Crystal; Space group; Case; Method; Remark; Mean electron mass [electron masses]
GeSn2Zn3O6; P4mm; -; rev-vdW-DF2; -; 0.74
GaAl5SbAs5; Pmm2; +4.5% shear strain between [100] and [010]; r²SCAN+rVV10; doubtful; 0.34
TlNiAlF6; P312; +2.4% biaxial strain in the (0001) plane; PBEsol+U; -; 4.07
C16H16N2Se4; P-1; on the lattice of C16H16N2S4; r²SCAN+D3(BJ)+SOC; doubtful; 1.65